WGeSi (space group Ibam); MACE-MPA-0 (machine-learned potential) (remark: without LO-TO splitting); highest zone-center phonon frequency 353 cm-1